- Na2SiN2 (Ibam), (110) surface: r2SCAN meta-GGA VBM depth below vacuum 2.0 eV
- Cu2Hg3S4 (Pbcn): r2SCAN+rVV10 net spin moment 0.0 μB/atom
- gamma-lithium nitridoborate: r2SCAN meta-GGA modulus of elasticity in shear 45 GPa, Young's modulus of elasticity 113 GPa
- AlCo₂O₄(001) (Imma): r2SCAN meta-GGA VBM depth below vacuum 5.4 eV
- LiTe₆Zr₃ (P-3m1): r2SCAN+D4 net spin moment 0.0 μB/atom
- AgAs₃Ge₂ (Cc): r2SCAN meta-GGA compression modulus 64 GPa
- CrDy₄Ga₁₂ (Im-3m): r2SCAN meta-GGA (remark: 4f moments left out; the magnetic order is undecided) net spin moment 0.2 μB/atom
- SrLa2Ta2N6 (I4/mmm): HSEsol calculated smallest direct band-gap energy Eg,dir 0.83 eV, density 8.17 g/cm3, E_compound − E_competing phases -4 meV per atom
- Li₅RhZn₂ (Pbam): r2SCAN meta-GGA formation enthalpy -0.2 eV/atom
- La₇O₄₈RuSb₈Ti₈ (P312): r2SCANh volume per atom 13 Å³/atom
- MgNi₁₅O₃₂Si₈ (C2/m): r2SCAN+U (remark: the magnetic order is undecided) maximum atomic magnetic moment μ_max 1.70 μB, magnetization 0.04 T, ferromagnetic stabilization energy relative to the lowest competing magnetic order -2 meV per magnetic atom
- Si₅V₆(170) (Ibam): DFT (PBEsol) surface energy σ 2.6 J m⁻²
- CuMg₆Pt₅ (P2/m): r2SCAN meta-GGA compression modulus 124 GPa
- AgCdInS₃ (Cm): r2SCAN meta-GGA volume per atom 25 Å³/atom
- ZnW2O6 (Pmn21): r2SCAN+U net spin moment 0.0 μB/atom
- PtTe₄Th₄ (C2/m): r2SCAN meta-GGA volume per atom 34 Å³/atom